Task: estimate the PBE0-D3(BJ)//ωB97X-D3(BJ) result for gaseous MgMeCl (name: chloro(methyl)magnesium) (remark: not checked against measurements).
Answer: IE_v 9.82 eV, IE_ad 9.16 eV, adiabatic electron affinity E_ea 0.59 eV and E(neutral) − E(anion) at the anion's equilibrium geometry 1.17 eV

Task: estimate the DFT-r2SCAN result for an O atom (bonded to 2 In and 1 Ga at 1.84 to 2.12 Å) in low-density a-InGaZnO4 (ρ = 5.53 g/cm³) (defect-free, melt-quenched sample 5) (remark: such values missed their lab check; a learned potential made the glass).
Answer: ¹⁷O quadrupolar coupling constant C_Q 4.91 MHz and electric field gradient asymmetry parameter 0.53